DFT results

According to r²SCAN, Ga<sub>2</sub>Si<sub>2</sub>O<sub>7</sub> (C2/m, monoclinic) has an energy of formation of -2.54 eV/atom.